Calculated properties

monoclinic Ca5Si2N6 (space group No. 12), T/K = 300
functional: r2SCAN
lattice thermal conductivity: 2.0 W/(m K)
isotopically pure lattice thermal conductivity: 2.0 W/(m K)
lattice thermal conductivity in 100 nm grains: 1.9 W/(m K)
lattice thermal diffusivity: 0.93 mm²/s
isochoric heat capacity: 2.16 MJ/(m³ K)
heat capacity weighted anharmonic linewidth percent of frequency: 3.5

cubic Mg3Dy (space group No. 225)
functional: r2SCAN
phonon energy below which half of the resistivity at 77 K lies: 8.0 meV

NiF3 (space group R-3)
functional: r2SCAN+U
isochoric specific heat at 298 K: 0.681 J/(g K)

tetragonal Ga8CoY2 (space group No. 123)
functional: r2SCAN
vibrational free energy (50 K): 27 meV/atom
vibrational free energy (100 K): 22 meV/atom
vibrational free energy (200 K): 1 meV/atom
vibrational free energy (298 K): -32 meV/atom
vibrational free energy (600 K): -175 meV/atom
vibrational free energy (1000 K): -424 meV/atom

monoclinic As2TeSe2 (space group No. 12), T/K = 300
functional: r2SCAN+rVV10
cubic forces at classical thermal displacements percent of harmonic: 18
four phonon percent of heat carrying phonons scattering: 11
tunnelling percent of conductivity: 12

tetragonal MnCuTeO6 (space group No. 102), T/K = 600
functional: r2SCAN+U
frequency below which heat is carried (50%): 97 cm-1
frequency below which heat is carried (90%): 233 cm-1

scheelite lutetium orthoniobate (space group No. 88), valence-band holes
functional: HSE06 + spin-orbit coupling
highest power factor over relaxation time (300 K): 25 ×10¹⁰ W/(m K² s)
highest power factor over relaxation time (600 K): 45 ×10¹⁰ W/(m K² s)
highest power factor over relaxation time (900 K): 49 ×10¹⁰ W/(m K² s)

orthorhombic CuCsS4 (space group No. 19)
functional: r2SCAN + spin-orbit coupling
remark: The holes are so heavy that they may hop rather than move in bands, which the calculation assumes
undoped Seebeck coefficient (a, 900 K): -466 μV/K
undoped Seebeck coefficient (b, 900 K): 66 μV/K
undoped Seebeck coefficient (c, 900 K): -112 μV/K

triclinic SnSb2Se5 (space group No. 1)
functional: r2SCAN and r2SCAN+rVV10
refractive indices for light polarised (at θ = 61° from z and φ = 116° from x): 2.347
refractive indices for light polarised (at θ = 86° from z and φ = −152° from x): 2.626
refractive indices for light polarised (at θ = 29° from z and φ = −55° from x): 2.899

monoclinic Ti4Y2O11 (space group No. 15)
functional: r2SCAN
static permittivity: 26.2

cubic PtTiSi (space group No. 216)
functional: r2SCAN
strongest infrared line: 256 cm-1
strongest infrared line's intensity: 1034 km/mol
total infrared intensity: 1035 km/mol
highest polar longitudinal frequency: 295 cm-1

rhombohedral PdLa3O6 (space group No. 148)
functional: r2SCAN
vibrational free energy (50 K): 50 meV/atom
vibrational free energy (100 K): 48 meV/atom
vibrational free energy (200 K): 36 meV/atom
vibrational free energy (298 K): 16 meV/atom
vibrational free energy (600 K): -87 meV/atom
vibrational free energy (1000 K): -281 meV/atom